According to DFT (r2SCAN), Ti₃GaC (Cmmm) has a DOS(E_F) of 0.53 per eV per atom. At the DFT (r2SCAN) level, Li3PuSb2 (P-3m1) shows a DOS(E_F) of 0.078 per eV per atom. At the DFT (r2SCAN) level, FeCoP (P-62m) shows a DOS(E_F) of 0.15 per eV per atom. According to DFT (r2SCAN), YCo₃P₂ (Pmmn) has a DOS(E_F) of 0.45 per eV per atom. According to r2SCAN+rVV10, Cu₂AlTe₃ (Cc) has a DOS(E_F) of 0.43 per eV per atom. At the DFT (r2SCAN) level, MgZrZnAl (Pmmm) shows a DOS(E_F) of 0.35 per eV per atom. According to DFT (r2SCAN), Pr₂Co₁₅Ga₂ (R-3m) has a DOS(E_F) of 0.66 per eV per atom. At the DFT (r2SCAN) level, Sr₂Ir₄Sn₃Sb (P-4m2) shows a DOS(E_F) of 0.47 per eV per atom. At the DFT (r2SCAN) level, TaRu3Al2 (P4/mmm) shows a DOS(E_F) of 0.32 per eV per atom. At the DFT (r2SCAN) level, NiPdGe2 (Pmc21) shows a DOS(E_F) of 0.27 per eV per atom. According to DFT (r2SCAN), Mn₃Ni₂Si (Fd-3m) has a DOS(E_F) of 0.53 per eV per atom. According to DFT (r2SCAN), NbRhIrZn (F-43m) has a DOS(E_F) of 0.62 per eV per atom.